First-principles data

SnSi3 [P3m1], neutral V_Sn (site 2 of 3), 36-atom cell; r2SCAN; mean outward shift of the defect site's first shell of neighbours: -0.494 Å; largest shift of a host atom: 0.617 Å
La5PtZn4 [P4/mmm], (110) surface, 10.5 Å film; r2SCAN+SOC; work function: 2.87 eV
NaAgGaAlO4 [I-4]; LDA (remark: doubtful: it includes the strain energy of another functional's geometry); energy of mixing from Ag2GaAlO4 and Na2GaAlO4 in the I-4 structure: 1.216 meV/atom
Rb4CdP2 [R-3m]; SCAN+rVV10; energy of formation: -0.43 eV per atom
MgZn2S2Se(1 0 0) surface [Imm2], 11.7 Å film; LDA (remark: doubtful: it includes the strain energy of another functional's geometry); surface energy: 0.56 J/m²
Fe6Co5Pt [P-3m1], Al_Fe (next to 8 Co and 6 Fe), 1 in 18; PBEsol+DMFT; largest lasting moment of a d shell in the paramagnet: 2.596 μB; largest instantaneous moment of a d shell: 2.805 μB
Ca4Sn2N(0 0 1) surface [I41/amd], 21.5 Å film; r2SCAN; density of states within about 0.2 eV of the Fermi level: 0.524 states/eV per atom
Sc8Si3Te4Se [R-3m], neutral V_Sc (next to 1 Se, 2 Si and 3 Te), 32-atom cell, from the pure elements; PBEsol; defect formation energy: 3.08 eV
Y4SnPTe2 [P2/m], Se_Te (site 1 of 2), 1 in 8; r2SCAN; lattice constant a: 7.397 Å; lattice constant b: 4.257 Å; lattice constant c: 7.484 Å; mean distance from the doped site to its 6 nearest neighbours: 3.108 Å; change in volume per atom: -1.008 %
GaAl2P3 [P63mc], neutral P vacancy (next to 4 Al), 36-atom cell; r2SCAN; net spin moment of the cell: 1 μB; largest spin moment on one atom: 0.076 μB
Ca2Pd6As3(10-10) surface [P-62m], 18.9 Å film; rev-vdW-DF2; density of states within about 0.2 eV of the Fermi level: 0.348 states/eV per atom
chalcopyrite CuInSe2, Ta_In, 1 in 8; r2SCAN; net spin moment of the cell: 1.926 μB; largest spin moment on one atom: 1.091 μB
RhPt2Ni2Al5(1 1 0) surface [P4/mmm], 4.2 Å film; SOGGA; work function: 4.89 eV
Mg2FeGa3(10-10) surface [P63/mmc], 13.5 Å film; PBEsol; net moment: 0.19 μB per atom
MgInAl [I4mm], neutral Al_Mg, 27-atom cell; OFR2; density of states within about 0.4 eV of the Fermi level: 0.456 states/eV per atom
PdNiAuIn2 [P3m1], (11-20) surface, 6.5 Å film; HSE06; theoretical band gap: 0.00 eV